Calculated properties

formula	space group	system	theory	remark	result
Sn3CuK(103) surface	#107	-	DFT (r2SCAN)	on the first side of (103), next to Cu	r2SCAN CH4* dissociation barrier 1.63 eV; energy barrier for dissociating gaseous CH4 on the surface (r²SCAN) 1.491 eV; DFT-r2SCAN transition-state energy for bond cleavage in CH4 1.49 eV
SrZn5	Pnma	(101) surface	DFT (r2SCAN)	on (101), C next to Sr, H to Sr and Zn	r2SCAN CH4* dissociation barrier 1.62 eV; energy barrier for dissociating gaseous CH4 on the surface (r²SCAN) 1.419 eV; DFT-r2SCAN transition-state energy for bond cleavage in CH4 1.42 eV
beta-CdP2(001) surface	-	-	DFT (r2SCAN)	on (001), C next to Cd, H to Cd and P	r2SCAN CH4* dissociation barrier 2.05 eV; energy barrier for dissociating gaseous CH4 on the surface (r²SCAN) 1.927 eV; DFT-r2SCAN transition-state energy for bond cleavage in CH4 1.93 eV
AlMnTh(121) surface	#74	-	DFT (r2SCAN)	on (121), next to Mn	r2SCAN CH4* dissociation barrier 1.05 eV; energy barrier for dissociating gaseous CH4 on the surface (r²SCAN) 0.84 eV; DFT-r2SCAN transition-state energy for bond cleavage in CH4 0.84 eV
Hf5Sn2	Cmcm	(010) surface	DFT (r2SCAN)	on the first side of (010), next to Hf	r2SCAN CH4* dissociation barrier 1.11 eV; energy barrier for dissociating gaseous CH4 on the surface (r²SCAN) 0.927 eV; r2SCAN energy of CH4 fragments coadsorbed on neighboring sites -0.15 eV; DFT-r2SCAN transition-state energy for bond cleavage in CH4 0.93 eV
Pt2TiMg(102) surface	#123	-	DFT (r2SCAN)	on (102), C next to Ti, H to Pt and Ti	r2SCAN CH4* dissociation barrier 0.61 eV; energy barrier for dissociating gaseous CH4 on the surface (r²SCAN) 0.368 eV; DFT-r2SCAN transition-state energy for bond cleavage in CH4 0.37 eV
PbSe2(001) surface	#140	-	DFT (r2SCAN)	on (001), C next to Pb, H to Se	r2SCAN CH4* dissociation barrier 2.51 eV; energy barrier for dissociating gaseous CH4 on the surface (r²SCAN) 2.433 eV; DFT-r2SCAN transition-state energy for bond cleavage in CH4 2.43 eV
CsTeSe3(10-2) surface	#14	-	DFT (r2SCAN)	on (10−2), next to Se	r2SCAN CH4* dissociation barrier 2.72 eV; energy barrier for dissociating gaseous CH4 on the surface (r²SCAN) 2.635 eV; r2SCAN energy of CH4 fragments coadsorbed on neighboring sites 1.12 eV; DFT-r2SCAN transition-state energy for bond cleavage in CH4 2.63 eV
ordered CdTe0.75Se0.25(010) surface	#25	-	DFT (r2SCAN)	on (010), C next to Cd, H to Te	r2SCAN CH4* dissociation barrier 2.04 eV; energy barrier for dissociating gaseous CH4 on the surface (r²SCAN) 1.925 eV; r2SCAN energy of CH4 fragments coadsorbed on neighboring sites 1.36 eV; DFT-r2SCAN transition-state energy for bond cleavage in CH4 1.92 eV
SnIn5Sb3Te(03-1) surface	#1	-	DFT (r2SCAN)	on the second side of (03−1), C next to In, H to In and Sb	r2SCAN CH4* dissociation barrier 2.18 eV; energy barrier for dissociating gaseous CH4 on the surface (r²SCAN) 2.083 eV; DFT-r2SCAN transition-state energy for bond cleavage in CH4 2.08 eV
AcLiN(110) surface	#129	-	DFT (r2SCAN)	on (110), C next to Ac, H to Ac and N	r2SCAN CH4* dissociation barrier 0.88 eV; energy barrier for dissociating gaseous CH4 on the surface (r²SCAN) 0.761 eV; DFT-r2SCAN transition-state energy for bond cleavage in CH4 0.76 eV
GaNaTe2(100) surface	#140	-	DFT (r2SCAN)	on (100), C next to Ga, H to Te	r2SCAN CH4* dissociation barrier 2.57 eV; energy barrier for dissociating gaseous CH4 on the surface (r²SCAN) 2.486 eV; r2SCAN energy of CH4 fragments coadsorbed on neighboring sites 1.79 eV; DFT-r2SCAN transition-state energy for bond cleavage in CH4 2.49 eV
Zn4Mg6Ba(10-10) surface	#187	-	DFT (r2SCAN)	on the Ba side of (10−10), C next to Ba, H to Ba and Zn	r2SCAN CH4* dissociation barrier 1.23 eV; energy barrier for dissociating gaseous CH4 on the surface (r²SCAN) 1.097 eV; DFT-r2SCAN transition-state energy for bond cleavage in CH4 1.10 eV
C49 TiSi2(131) surface	-	-	DFT (r2SCAN)	on (131), C next to Ti, H to Si and Ti	r2SCAN CH4* dissociation barrier 1.10 eV; energy barrier for dissociating gaseous CH4 on the surface (r²SCAN) 0.95 eV; DFT-r2SCAN transition-state energy for bond cleavage in CH4 0.95 eV
Sc3SnB	Pm-3m	(100) surface	DFT (r2SCAN)	on the Sc2B side of (100), C next to Sc, H to B and Sc	r2SCAN CH4* dissociation barrier 0.47 eV; energy barrier for dissociating gaseous CH4 on the surface (r²SCAN) 0.401 eV; r2SCAN energy of CH4 fragments coadsorbed on neighboring sites -1.22 eV; DFT-r2SCAN transition-state energy for bond cleavage in CH4 0.40 eV
La3SiCl3(110) surface	#214	-	DFT (r2SCAN)	on (110), C next to La, H to La and Si	r2SCAN CH4* dissociation barrier 1.10 eV; energy barrier for dissociating gaseous CH4 on the surface (r²SCAN) 0.854 eV; r2SCAN energy of CH4 fragments coadsorbed on neighboring sites 0.20 eV; DFT-r2SCAN transition-state energy for bond cleavage in CH4 0.85 eV
Cu2Al2Te3Se	C2	(101) surface	DFT (r2SCAN)	on (101), C next to Al, H to Te	r2SCAN CH4* dissociation barrier 1.43 eV; energy barrier for dissociating gaseous CH4 on the surface (r²SCAN) 1.366 eV; r2SCAN energy of CH4 fragments coadsorbed on neighboring sites 0.23 eV; DFT-r2SCAN transition-state energy for bond cleavage in CH4 1.37 eV
TiNbAs	Pnma	(210) surface	DFT (r2SCAN)	on (210), next to Nb	r2SCAN CH4* dissociation barrier 0.46 eV; energy barrier for dissociating gaseous CH4 on the surface (r²SCAN) 0.30 eV; DFT-r2SCAN transition-state energy for bond cleavage in CH4 0.30 eV
PtK6Sb2(0001) surface	#166	-	DFT (r2SCAN)	on (0001), C next to K, H to K and Sb	r2SCAN CH4* dissociation barrier 1.57 eV; energy barrier for dissociating gaseous CH4 on the surface (r²SCAN) 1.488 eV; DFT-r2SCAN transition-state energy for bond cleavage in CH4 1.49 eV
Mo3Ti5(001) surface	#25	-	DFT (r2SCAN)	on the first side of (001), next to Ti	r2SCAN CH4* dissociation barrier 0.65 eV; energy barrier for dissociating gaseous CH4 on the surface (r²SCAN) 0.551 eV; r2SCAN energy of CH4 fragments coadsorbed on neighboring sites -0.81 eV; DFT-r2SCAN transition-state energy for bond cleavage in CH4 0.55 eV
Ga2Ti7O6	C2/m	(20-1) surface	DFT (r2SCAN)	on the O side of (20−1), next to Ti	r2SCAN CH4* dissociation barrier 0.58 eV; energy barrier for dissociating gaseous CH4 on the surface (r²SCAN) 0.442 eV; DFT-r2SCAN transition-state energy for bond cleavage in CH4 0.44 eV
Y12Co6Te	Im-3	(110) surface	DFT (r2SCAN)	on (110), next to Co and Y	r2SCAN CH4* dissociation barrier 0.70 eV; energy barrier for dissociating gaseous CH4 on the surface (r²SCAN) 0.516 eV; r2SCAN energy of CH4 fragments coadsorbed on neighboring sites -1.15 eV; DFT-r2SCAN transition-state energy for bond cleavage in CH4 0.52 eV
half-Heusler TiPtGe	F-43m	(100) surface	DFT (r2SCAN)	on (100), C next to Pt and Ti, H to Pt	r2SCAN CH4* dissociation barrier 0.91 eV; energy barrier for dissociating gaseous CH4 on the surface (r²SCAN) 0.766 eV; DFT-r2SCAN transition-state energy for bond cleavage in CH4 0.77 eV
α′-Ga2S3(010) surface	#9	-	DFT (r2SCAN)	on (010), C next to Ga, H to S	r2SCAN CH4* dissociation barrier 0.95 eV; energy barrier for dissociating gaseous CH4 on the surface (r²SCAN) 0.83 eV; r2SCAN energy of CH4 fragments coadsorbed on neighboring sites -0.11 eV; DFT-r2SCAN transition-state energy for bond cleavage in CH4 0.83 eV